Simulation summary

[scalar-relativistic r²SCAN] neutral C atom interacting with a neutral P atom in vacuum, unrestricted formalism, lowest electronic state obtained: ⟨S²⟩ value at R = 0.7 Å = 0.76, ⟨S²⟩ value at R = 0.8 Å = 0.76, ⟨S²⟩ value at R = 0.9 Å = 0.76, ⟨S²⟩ value at R = 1 Å = 0.76, ⟨S²⟩ value at R = 1.1 Å = 0.76, ⟨S²⟩ value at R = 1.2 Å = 0.76
[r²SCAN+rVV10] HfF₄(100) slab, reaction Hf(Me2amd)* + F* + H(Me2amd)(g) → Hf(Me2amd)2* + HF(g) (Me2amd = N,N'-dimethylacetamidinate) at a top Hf atom (originally bonded to 6 F), 1.52 nm² slab cell (remark: not checked against measurements; a state may be metastable): energy of reaction for ligand uptake = 0.21 eV
[RPBE on rescaled rev-vdW-DF2 geometries] substitutional W on the Rh site 3.3 Å below the Si-terminated (011) surface of MnP-type RhSi, indices refer to a cell with b < a < c (remark: the same calculation in rev-vdW-DF2 missed its lab check on pure metals): formation energy of substitutional W on the Rh site (referenced to the elemental solids) = 2.39 eV
[ωB97M-V/SMD//B3LYP-D4] the aqueous cleavage of the Si-O bond of SiF3-OSiH3 (a cluster model of SiO2) by F⁻ with NH4⁺, 3 further explicit waters, etchant at 1 mol/L, its parts already together, associative path (remark: this method missed its lab check): ΔG(TS4) vs. separated reactants (Si–O cleavage, 25 °C) = -3.1 kJ/mol, G(product complex) − G(separated reactants) at 25 °C = -21.1 kJ/mol
[r2SCAN meta-GGA] amorphous In-Ga-Zn-O (In:Ga:Zn = 3:1:2), O atom (bonded to 2 In and 1 Ga; 2.82 Å from the defect) at an O vacancy (charge +2; the missing O was bonded to 3 In and 1 Zn; nearest metals In at 2.4 Å, In at 2.5 Å, In at 2.6 Å, Zn at 2.8 Å and In at 3.5 Å) (remark: not checked against measurements; a learned potential made the glass; without the cell's charged background, about 0.2 eV higher per unit of positive charge; with the core hole its sign may differ): O 1s XPS binding energy shift (initial-state approximation) referenced to the mean of all O sites in the defect-free film = -0.32 eV, initial-state oxygen 1s core-electron binding energy minus that of the same atom without the defect = 0.29 eV
[transition-state theory on optB88-vdW//r²SCAN+rVV10] amorphous HfO2 with 6.7 OH per nm², tetrakis(dimethylamido)hafnium adsorbed on a full inhibitor layer of methanesulfonic acid (bound by MeSO3H + OH* → CH3SO3* + H2O; 4.2 per nm²), less one molecule per cell,, 1.19 nm² cell (remark: not checked against measurements; one patch of a glass that a learned potential made; the reference layer relaxed to a lower form; with estimated vibrations): kB T² d ln k_des/dT for molecular desorption at 250 °C = 0.99 eV, log10 of the rate constant for non-dissociative desorption in s⁻¹ at 150 °C = 7.2, log10 of the rate constant for non-dissociative desorption in s⁻¹ at 250 °C = 9.5, log10 of the rate constant for non-dissociative desorption in s⁻¹ at 350 °C = 11.0
[transition-state theory on optB88-vdW//r²SCAN+rVV10] a-SiO₂ (4.1 OH/nm²), reaction O-[C5H15N2Si]* + Ru(EtCp)2 → O-Ru(EtCp)* + [C5H15N2Si]EtCp (Ru(EtCp)2 = bis(ethylcyclopentadienyl)ruthenium) at a full inhibitor layer of tris(dimethylamino)(methyl)silane (bound by SiMe(NMe2)3 + H* → SiC5H15N2* + C2H7N; 1.4 per nm²), less one molecule per cell,, at a gas pressure of 10 Pa, in a 1.45 nm² simulation cell (remark: not checked against measurements; from a constrained structure, not a true saddle; one patch of a glass that a learned potential made; the slab has a lower form; with estimated vibrations): log10(k/s⁻¹) from the adsorbed state at 250 °C = -36.4
[LAK on r²SCAN geometries] amorphous In-Ga-Zn-O (In:Ga:Zn = 5:1:3), O atom (bonded to 3 In and 1 Zn; 3.32 Å from the defect) at an O vacancy (charge +2; the missing O was bonded to 3 In; nearest metals In at 2.1 Å, In at 2.4 Å, In at 2.5 Å, Ga at 3.1 Å and Zn at 3.5 Å) (remark: such values missed their lab check; a learned potential made the glass; the sign means little, as η is near 1): ¹⁷O NMR quadrupolar coupling parameter C_Q = -1.13 MHz
[r2SCAN meta-GGA] 4H-SiC [P6₃mc, No. 186], nearest-neighbor Hᵢ–N_C pair, at the k site of C, total magnetic moment 0 μ_B for q = +2 and 1 μ_B for q = +1 (remark: a lower electronic state was found; it has rearranged away from the named sites; one charge is never the lowest (negative U); the pair isn't bound at some charges; from an extrapolated curve; such values missed their lab check): relaxation energy in charge state +1, from the equilibrium geometry of charge state +2 = 1.74 eV
[ωB97X-D3(BJ)] gaseous PbBr, name: lead monobromide: stockholder (Hirshfeld) charge on Pb = 0.28 e, stockholder (Hirshfeld) charge on Br = -0.28 e, Hirshfeld spin density on Pb = 0.93, Hirshfeld spin density on Br = 0.07
[r²SCAN-D4//ωB97X-D3(BJ)] gas-phase dissociation ZnEt(OEt) → ZnEt + OEt (remark: not checked against measurements; a structure keeps a stray imaginary mode): BDE at 0 K = 3.47 eV
[DFT-LDA] h-BN-like GaN with 50% Y substitution on the cation sublattice, layers constrained to be planar, σ = 0, single SQS configuration, Ga₂₄Y₂₄N₄₈ (remark: not checked against measurements): energy relative to the wurtzite-type (B4) structure = 127.2 meV per formula unit
[one-shot HSE06 on r²SCAN+rVV10 orbitals and geometries] a free-standing (001) film of 8 cation layers cut from rutile (P42/mnm) SnO2, bare (remark: not checked against measurements; a one-shot gap may be too wide; the k-mesh can miss a band edge): E_vac − E_CBM averaged over both faces = 5.29 eV, calculated electronic band gap (counting any surface states) = 2.31 eV
[scalar-relativistic ωB97M-V] an isolated pair of neutral Cr and Mn atoms, lowest electronic state found, head-on collision, by centre-of-mass energy (remark: not checked against measurements): turning-point distance for a collision energy of 1 eV = 1.892 Å, turning-point distance for a collision energy of 3 eV = 1.611 Å, turning-point distance for a collision energy of 10 eV = 1.282 Å, turning-point distance for a collision energy of 30 eV = 1.094 Å, turning-point distance for a collision energy of 100 eV = 0.878 Å, turning-point distance for a collision energy of 300 eV = 0.688 Å
[HSE06 on r²SCAN geometries] amorphous Ga-Zn oxide (Ga:Zn = 1:2), Zn atom (bonded to 4 O; 3.01 Å from the defect) at interstitial H (charge -1; as a hydroxyl; nearest metals Ga at 2.4 Å, Zn at 2.5 Å, Zn at 2.5 Å, Zn at 2.6 Å and Zn at 3.0 Å) (remark: such values missed their lab check; a learned potential made the glass; it may ionize in a larger cell; metals trap two of the electrons, and in HSE06 such forms are almost never as stable as charge +1): C_Q (e²qQ/h) of ⁶⁷Zn = -9.2 MHz
[LC-ωPBE-D3(BJ)/SMD//B3LYP-D4] the aqueous cleavage of the Si-N bond of Si(OH)3-NHCH3 (a cluster model of SiCN) by water (helped by H3PO4), 3 further explicit waters, etchant at 1 mol/L, associative path (remark: this method missed its lab check; the change with temperature is unreliable; ωB97M-V's Si-N barriers are far below those from measured etch rates): log₁₀(k_TST/s⁻¹) per bond (80 °C, [etchant] = 1 M) = 6.2, log₁₀(k_TST/s⁻¹) per bond (160 °C, [etchant] = 1 M) = 7.6
[r²SCAN-D4/SMD//B3LYP-D4] NH₃-mediated Ga–O bond hydrolysis in Ga(OH)₂(H₂O)–OGa(OH)₂(H₂O) (Ga₂O₃ cluster model) in water, 3 additional explicit water molecules, 1 M etchant, hydrolysis (remark: this method missed its lab check; the metal has fewer neighbors than in many solids, so may react far more easily than its film; the metal may hold too few waters; ωB97M-V's barriers on metals are below measured ones; forms with a further bridge, which can be much lower, were left out): Gibbs free energy barrier at 25 °C (largest rise from the reactants or any preceding minimum) = 26.4 kJ/mol, log₁₀(k_TST/s⁻¹) per bond (25 °C, [etchant] = 1 M) = 8.2
[ωB97M(2) with measured sublimation enthalpies] reaction Rh(C2H4)2(acac)(g) + 9/4 HCHO(g) → Rh(s) + 7/2 C2H4(g) + 17/4 CO(g) + 11/4 H2(g), acac: acetylacetonate (remark: the same calculation in ωB97M-V missed its lab check): 298 K reaction enthalpy = 2.48 eV
[r²SCAN+rVV10] V grown pseudomorphically on Rh(111): lower principal epitaxial strain with respect to its own bcc (110) (positive = tensile) = -10.0 %, ε1 relative to its own bcc (110) (principal misfit strains ε1 ≥ ε2, tension positive) = 10.3 %, εxx = εyy relative to fcc (111) at equal atomic volume (positive = tension) = 1.1 %
[HSE06 ΔSCF] SiO2 on relaxed Si0.5Ge0.5(001), mean line of the regular O atoms inside the amorphous SiO2 in a stack (remark: one small model of the interface; the alloy is an ordered stand-in): O 1s binding energy relative to the Si₀.₅Ge₀.₅ VBM, calibrated to one measured peak = 532.80 eV
[r²SCAN+rVV10] Y in place of Zr paired with a vacancy of O at the 180° domain wall on (010) in polar orthorhombic (Pca21) ZrO2, with the tetragonal pattern kept and the polar layers in register, charge +1, defect at (0, 0, 0) and (-0.25, -0.25, 0.25) of the non-polar parent's cell, 3-fold O site, one defect per 54 Å² of wall (remark: not checked against measurements; uncorrected for its images' field, which can attract the wall): abs(E_domain 1 − E_domain 2) of the defect = 0.032 eV
[B2GP-PLYP-D3(BJ)//ωB97X-D3(BJ)] gas-phase dissociation MoCp2H → MoCp2 + H (remark: not checked against measurements): BDE at 0 K = 2.72 eV
[rev-vdW-DF2] Mo(NH)(OH)* → MoO(NH)* + H* on the Mo/N-terminated β-Mo₂N(001) surface: oxygen-hydrogen distance in the activated complex (bond being broken) = 1.34 Å, magnitude of the TS imaginary frequency with the slab atoms held fixed = 1329 cm^-1, transition-state net Bader charge of the adsorbate = -0.50 e, zero-point energy contribution to the forward activation barrier = -0.13 eV
[HSE06 on r²SCAN geometries] amorphous InGaZnO4, interstitial H (charge 0; as H on metal; nearest metals Zn at 1.8 Å, Zn at 2.3 Å, In at 3.2 Å, Ga at 3.2 Å and In at 3.3 Å) (remark: not checked against measurements; a learned potential made the glass; the structure isn't a minimum in HSE06; this form is never the stable one in HSE06): overall ESR hyperfine broadening from In, Ga and H nuclei (standard deviation σ) = 20.1 mT, square root of the second central moment of the full EPR spectrum due to In, Ga and H hyperfine interactions without the nucleus contributing most = 3.4 mT, spin delocalization (participation ratio, fraction of the ~170-atom cell) = 0.025